Calculated properties

1. β1-NiZn: r²SCAN product of resistivity and electron mean free path along the least favourable axis 13.6 ×10⁻¹⁶ Ω m²
2. NiRu2Pt (Pmma, #51): r²SCAN product of resistivity and electron mean free path along the least favourable axis 16.5 ×10⁻¹⁶ Ω m²
3. MgIn5 (P-6m2, #187): r²SCAN product of resistivity and electron mean free path along the least favourable axis 9.63 ×10⁻¹⁶ Ω m²
4. CaRh3GaSi (P-6m2, #187): r²SCAN product of resistivity and electron mean free path along the least favourable axis 33.5 ×10⁻¹⁶ Ω m²